Calculated properties

formula; system; method; remark; defect formation energy for electrons exchanged with the electrode Fermi level, with respect to F2 and O2 molecules [eV]
F on O's site in a stack of monoclinic HfO2(010) between TiN(001) electrodes with 7.5 more O per nm²; 10.0 Å from the electrode's outer plane at interface 1, in the monoclinic HfO2, at a site bonded to 3 Hf, 9.4×10¹³ per cm²; HSE; "one site in one model; not checked against measurements"; -0.10